First-principles data

[DFT-PBEsol] CdHg2Zn2S5 in R3m (remark: doubtful: the gap is so narrow that the bands may be inverted): CBM effective mass = 0.06 m_e
[DFT-PBEsol] brownmillerite Sr2In2O5 in Ima2, uniaxially strained by -0.5% along [010]: CBM effective mass = 0.30 m_e
[r2SCAN+D3(BJ)] C5H5NO3S in P21/c, at 6 GPa: CBM effective mass = 1.60 m_e
[DFT (LDA)] Cu2BiSbS2Cl4 in Amm2: CBM effective mass = 0.41 m_e
[DFT-HSE06] Pb3Cd2S5 in I4/mmm, +1.5% biaxial strain in the (100) plane (remark: doubtful): CBM effective mass = 0.27 m_e
[optB88-vdW] W2MoSe6 in P-6m2, at 2 GPa: CBM effective mass = 0.58 m_e
[DFT-PBEsol] ScCd3AlO6 in R3m: CBM effective mass = 0.24 m_e
[mBEEF] C6H14O5 in C2, external pressure of 3 GPa (remark: doubtful): CBM effective mass = 2.87 m_e
[MGGAC] C5H5BrIN in P21/m (remark: doubtful): CBM effective mass = 3.75 m_e
[GLLB-SC] demicheleite-(Br) (bismuth sulfobromide), +1.2% (010) biaxial strain: CBM effective mass = 0.48 m_e
[DFT-r2SCAN] PbZn3S4 in R3m: CBM effective mass = 0.70 m_e
[GLLB-SC] post-perovskite CaPtO3: CBM effective mass = 1.28 m_e
[mTASK] C6H14N8NiO2 in P21/c, external pressure of 8 GPa: CBM effective mass = 3.61 m_e
[DFT-PBEsol] Ca2Ga2O5 in Ima2, +2% (001) biaxial strain: CBM effective mass = 0.29 m_e
[r2SCAN+D3(BJ)] PBr2 in P-1: CBM effective mass = 1.07 m_e
[GLLB-SC] Na2InBiI6 in R3, +1% biaxial strain in the (0001) plane: CBM effective mass = 0.96 m_e
[TASK] SrMoS4 in I41/amd, ε_biax = +4.5% in the (001) plane, all other strains zero: CBM effective mass = 0.86 m_e
[DFT-r2SCAN] magnesium cyanamide in R-3m, uniaxially strained by -3% along [0001]: CBM effective mass = 0.97 m_e
[DFT (LDA)] SiIBr2 in C2/m: CBM effective mass = 1.05 m_e
[GLLB-SC] carbon dioxide phase III, uniaxially strained by +1.2% along [100]: CBM effective mass = 0.76 m_e
[MN15-L] HfPtS3Te in P3m1, [0001] axis strained by +4.5%, remaining dimensions unchanged: CBM effective mass = 0.70 m_e
[DFT-r2SCAN] AuAlSiSe4 in I-4: CBM effective mass = 0.19 m_e
[DFT-r2SCAN] CaK2Se2 in P-3m1, ε_biax = +1.6% in the (10-10) plane, all other strains zero: CBM effective mass = 0.28 m_e
[DFT-HSE06] c-hafnium(IV) nitride, [111] axis strained by +2.4%, remaining dimensions unchanged: CBM effective mass = 0.39 m_e